Computed values

| Crystal | System | Theory | Remark | Result |
|---|---|---|---|---|
| amorphous CaMgSi2O6 | reaction Si-O + H2O → Si-OH + H-O of one molecule with one Si-O bond, at one 1.91 Å bond picked for a low product, with the attacked Si bonded to 5 O, and the leaving O to 2 Si and 1 Mg at angles of 93° and 138° to the bond | r²SCAN+rVV10 | barely checked against measurements; a learned potential made the glass; other bonds change too; probably about 0.2 eV too low, to judge by coupled cluster on molecules; the search is unsure in glasses with a metal; the highest of 2 saddles; includes the molecule's move from another atom, where it may react more easily | barrier height from the molecule's lowest-energy configuration adjacent to the bond 1.00 eV |
| the gas-phase reaction SiMe3(NHSiMe3) → SiMe2(NHSiMe3) + Me | - | CCSD(T)//PBE0-D3(BJ) | - | bond dissociation enthalpy (BDE) at 298 K 383.2 kJ mol⁻¹ |